We ran r²SCAN on AuHf₄In [P4/mmm] and found that its volume is 21.2 Å³/atom. When C₁₇H₁₅NO₄ [P1̄] is calculated with r2SCAN+rVV10, the volume is 9.1 Å³/atom. When As₂InO₇Tl [P1̄] is calculated with r²SCAN, the volume is 15.6 Å³/atom. When Cr2O5 [P-1] is calculated with r2SCAN+U+rVV10, the volume is 13.1 Å³/atom. When CoO₄SrY [C2] is calculated with r2SCAN+U, the volume is 11.9 Å³/atom. We ran r2SCAN+rVV10 on K₂Na₂S₈Sn₃ [C2/c] and found that its volume is 25.5 Å³/atom. When Ag₅Al [C2/m] is calculated with r²SCAN, the volume is 16.9 Å³/atom. When La₃O₈Rb₄Tl [R3̄m] is calculated with r²SCAN, the volume is 19.1 Å³/atom. When CoTiV4O12 [C2] is calculated with r2SCAN+U, the volume is 13.5 Å³/atom. When CCl₂Ti₂ [R3̄m] is calculated with r2SCAN+rVV10, the volume is 15.4 Å³/atom. When Be₂F₇K₂ [C2/m] is calculated with r²SCAN, the volume is 13.6 Å³/atom. When Cu₂In₂PdPtZr₂ [P4̄m2] is calculated with r²SCAN, the volume is 17.2 Å³/atom.